Calculated properties

HSE06 gives BaZr(BO3)2 (R-3c) a largest eigenvalue of the HSE06 κ<sub>l</sub> tensor at 300 K of 2.46 W/mK.